PBEsol run on Cd5SeTe4 (I-4m2), neutral Cd interstitial, 30-atom cell, from the pure elements (remark: doubtful: it relaxed to a cell whose proportions differ from the given one's by over 8%) finished: formation energy E_f = 1.7 eV
r2SCAN+SOC run on orthorhombic ordered TaW0.25Mo0.75 (Pmmm, No. 47), neutral V_{Ta} (next to 4 Mo and 4 W), 32-atom cell, from the pure elements finished: formation energy E_f = 4.9 eV
r2SCAN run on rhombohedral In2Al5P4As3 (R3m, No. 160), neutral V_{As} (site 3 of 3), 42-atom cell, from the pure elements finished: formation energy E_f = 2.4 eV
PBEsol run on trigonal ordered Ga0.25Al0.75As (P3m1, No. 156), neutral V_{Al} (site 6 of 6), 64-atom cell, from the pure elements finished: formation energy E_f = 3.8 eV
PET-OMat-S (machine-learned potential) run on trigonal Ta5VCN5 (P3m1, No. 156), neutral Vac_{V}, 48-atom cell, from the pure elements finished: formation energy E_f = 3.2 eV
r2SCAN+rVV10 run on rhombohedral YSc2AlN4 (R-3m, No. 166), neutral V_{Al}, 32-atom cell, from the pure elements finished: formation energy E_f = 8.3 eV
PBEsol run on tetragonal La2Ir3NiP4 (P-4m2, No. 115), neutral V_{P} (site 1 of 3), 40-atom cell, from the pure elements finished: formation energy E_f = 2.5 eV
HSE06 run on orthorhombic ordered CdS0.25Se0.75 (Amm2, No. 38), neutral S_{Se} (site 1 of 2), 32-atom cell, from the pure elements (remark: doubtful: it includes the strain energy of another functional's geometry) finished: formation energy E_f = 0.0 eV
PBEsol run on monoclinic WMoSiGe3 (Cm, No. 8), neutral V_{Ge} (next to 3 Ge, 3 Mo, 2 Si and 2 W), 36-atom cell, from the pure elements finished: formation energy E_f = 1.8 eV
r2SCAN-L run on rhombohedral Y2Ru3Cu (R-3m, No. 166), neutral Y_{Cu}, 24-atom cell, from the pure elements (remark: doubtful: it includes the strain energy of another functional's geometry) finished: formation energy E_f = 2.1 eV
PBEsol run on monoclinic ordered Sr1.25Ca0.75Si (Pm, No. 6), neutral V_{Sr} (site 1 of 5), 24-atom cell, from the pure elements (remark: doubtful) finished: formation energy E_f = 2.9 eV
r2SCAN+D3(BJ) run on rhombohedral Nb6C3N (R3, No. 146), neutral V_{C} (site 2 of 3), 40-atom cell, from the pure elements finished: formation energy E_f = 1.6 eV